Simulation summary

pristine surface of amorphous Al₂O₃, surface Al atom (bonded to 3 O, and to O of the adsorbate; 0.2 Å below the adsorbate-free surface's top heavy atom) beside adsorbed atomic O, coverage 0.90 per nm²
functional: HSE06 ΔSCF on r2SCAN+rVV10 geometries
remark: one small patch, and a learned potential made the glass; its calibration, in a metal, may not carry over
binding energy Eb of the aluminum 2p3/2 level with respect to the vacuum level of the surface without adsorbates (calibrated to one measured line): 79.86 eV